[HSEsol] tetragonal BaCa6Mg2 (space group P4/mmm, tetragonal): density of states within about 0.4 eV of the Fermi energy = 0.929 states/eV per atom
[r2SCAN+rVV10] Ca2CdI6 (space group P-31m): volume per atom = 38.9 Å³/atom
[LDA] orthorhombic Li3Ca2Sc3 (space group Amm2, orthorhombic) (remark: doubtful: the cell and its end members may not have kept one structure): formation energy referenced to the Cmmm phases of Ca5Sc3 and Li5Sc3 = 27.25 meV atom⁻¹
[HSE06] trigonal TaMoS3Se (space group P-3m1, trigonal), neutral point defect Ta_Mo, 36-site supercell, all Δμ = 0 relative to the elemental phases (remark: doubtful: it includes the strain energy of another functional's geometry): E_f = -0.93 eV
[PBEsol] cubic TbPd2Sn (space group Fm-3m, cubic): theoretical bandgap = 0.00 eV
[HSE06] tetragonal Mg4IrZn (space group I4/m, tetragonal), point defect Ag_Ir, 1/10 substitution: density of states within about 0.4 eV of the Fermi energy = 0.359 states/eV per atom
[HSE06] LuCrO4 (space group I41/amd): maximum spin magnetic moment on a single atom = 0.863 Bohr magnetons
[PBEsol] (001) monoclinic Fe4B3 surface (space group C2/c, monoclinic), 7.4 Å thick film: theoretical bandgap = 0.00 eV
[HSE06] Sc6Ag5Sn, (001) film, thickness ≈ 7 Å, indexed as {110} in the underlying cubic cell, Mg substituted for the outermost Ag: WF = 4.16 eV
[r2SCAN] cubic ordered Mg0.25Zn0.75Se (space group P-43m, cubic), neutral point defect V_Mg, 32-atom simulation cell (remark: doubtful: the moment doesn't fit the electron count, so bands are partly filled on this k-mesh): total spin moment per cell = 0.889 Bohr magnetons, maximum spin magnetic moment on a single atom = 0.112 Bohr magnetons
[evGW0@PBEsol] orthorhombic Ba5SrZrO8 (space group Immm, orthorhombic): theoretical bandgap = 4.37 eV
[EAM (force field)] CoPd4Pt4 (space group Cm): Debye temperature from elastic constants = 287.6 K